Calculated properties

crystal & system & theory & remark & net reaction energy (zero at infinitely separated molecule and glass, byproduct evolved as free gas, exothermic negative) [eV] \\
\hline
porous organosilicate glass (SiCOH) with two methyl groups to three Si (modelled as Si27C18O45H54) & reaction Si-CH3 + HCl → Si-Cl + CH4 of one molecule with one Si-CH3 bond, at one 1.83 Å bond picked as typical, with the attacked Si bonded to 3 O and 1 C, and the leaving C to 3 H and 1 Si at angles of 110°, 110° and 112° to the bond & r2SCAN+rVV10 & this method missed its lab check on reaction energies; the glass is a bond-switching model & -1.02 \\